Calculated properties

Calculations on RbInPaCl₆ (P-31c) with r²SCAN+rVV10 yield a net spin moment of 0.11 μ_B/atom.
With r²SCAN+U, we obtain for SrCoTaO₅ (C2/c) a Néel temperature T_N of 48 K, a T_ord (mean field) of 71 K, a Curie–Weiss temperature of -79 K, a bandwidth of the spin-wave dispersion of 9.2 meV, a max. magnon speed of 5.0 km/s and a lowest magnon propagation speed of 2.3 km/s.
Calculations on FrKN₄ (I4₁/amd) with DFT-r2SCAN yield a g(E_F) of 0.48 per eV per atom.
With DFT-r2SCAN, we obtain for cesium manganese(II) hexacyanoferrate(II) (Fm-3m) a ∂E_g/∂p of -167 meV/GPa, a theoretical bandgap volume deformation potential α_V of 9.14 eV, a d(log moment)/d(log volume) of -0.02 and a bulk modulus of 54.7 GPa.
With DFT-r2SCAN, we obtain for Np₂Se (P-3m1) a volume per atom of 19.9 Å³ per atom.
Calculations on TaMnIrZn (I-4m2) with DFT-r2SCAN yield a net spin moment of 0.00 μ_B/atom.
With DFT-r2SCAN, we obtain for Ba₂MgGa₃Sn₄ (P-4m2) a perceptual lightness L* of 81, an a* (CIELAB colour) of -1, a CIELAB b* (+ yellow, − blue) of -1 and a C* of 2.
Calculations on RhIr2Cu (C2/m) with DFT-r2SCAN yield a shear modulus of elasticity of 149 GPa, an elastic modulus (E) of 382 GPa, a transverse contraction ratio of 0.28, a ρ of 16.9 g cm⁻³, a bulk modulus of 294 GPa and a universal anisotropy index A^U of 0.45.